Computed values

At the HSE06+D3 level, AlGa3TeSeS2 in P1, No. 1 (P1 atomic arrangement with 50% mixed pairs) shows a calculated band gap of 1.9 eV.
According to r2SCAN+D3(BJ), TaMo<sub>3</sub>S<sub>7</sub>Te in P3m1 has a density of states within about 0.4 eV of the Fermi level of 0.213 states/eV per atom.